Simulation summary

Within r²SCAN, As_i in rhombohedral ZnInGaO4 (zinc indium gallium oxide) (R3m) (remark: the guest may have taken a host atom's site) is found to have a closest arsenic–oxygen distance, charge state +5 of 1.70 Å.
As on Ti's site in rhombohedral BaTiO3 (R3m) was studied in HSE06, where its closest arsenic–oxygen distance, charge state +1 equals 1.71 Å, its off-center displacement of As (charge state +1) equals 0.23 Å, its closest arsenic–oxygen distance, charge state -1 equals 1.83 Å and its off-center displacement of As (charge state -1) equals 0.34 Å.
Within DD-RSH-CAM, As_O in ceria (CeO2) (remark: this charge state isn't settled) is found to have a closest arsenic–oxygen distance, charge state +1 of 1.87 Å, an off-center displacement of As (charge state +1) of 0.29 Å, a closest arsenic–cerium distance, charge state -1 of 2.61 Å and an off-center displacement of As (charge state -1) of 0.00 Å.
As_O in monoclinic HfZrO4 (hafnium zirconium oxide) (P21) (chemically ordered alloy, host site 2a with 2 Zr/1 Hf/1 O coordination, d_avg = 2.21 Å) was studied in HSE06, where its closest arsenic–oxygen distance, charge state +1 equals 1.90 Å, its off-center displacement of As (charge state +1) equals 0.71 Å, its closest arsenic–zirconium distance, charge state 0 equals 2.43 Å, its off-center displacement of As (charge state 0) equals 0.52 Å, its closest arsenic–zirconium distance, charge state -1 equals 2.41 Å and its off-center displacement of As (charge state -1) equals 0.61 Å.